DFT results

AgCo2F12 (P-1)
functional: r2SCAN+U+rVV10
formation energy: -1.39 eV per atom

Nd3Au3Sb4 (I-43d, no. 220)
functional: r2SCAN+rVV10
average volume per atom: 25.2 A^3/atom

Ba2Pt6GeB (R-3m, no. 166)
functional: r2SCAN meta-GGA
mean imaginary part of the interband dielectric function from 800 to 2500 nm: 37

Heusler Co2FeSn (Fm-3m)
functional: r2SCAN meta-GGA
single-crystal elastic constant C11: 258 GPa
single-crystal elastic constant C12: 144 GPa
single-crystal elastic constant C44: 111 GPa

Ni2HfGa (Fm-3m, no. 225)
functional: r2SCAN meta-GGA
CIELAB lightness: 74
CIELAB a* (+ red, − green): -2
CIELAB b*: 12
chroma in the CIE L*a*b* colour space: 12

YMg10Ag2 (Fmmm, no. 69)
functional: r2SCAN meta-GGA
position of the reflectivity dip: 650 nm
reflectance at the dip: 69 %

Ge3As2P (C2/m, no. 12)
functional: r2SCAN+rVV10
in-plane electron effective mass: 0.34 m₀
electron density-of-states effective mass: 0.81 m₀
effective DOS Nc (T = 300 K): 1.8e+19 cm^-3
CB1–CB2 separation: 0.11 eV
hole mass: 0.35 m₀
hole mass mh along the layers: 0.63 m₀

RbAgThS3 (Cmcm, no. 63)
functional: r2SCAN+rVV10
average QTAIM atomic volume of Rb: 27.5 Å3
average QTAIM atomic volume of Ag: 19.9 Å3
average QTAIM atomic volume of Th: 20.6 Å3
average QTAIM atomic volume of S: 30.9 Å3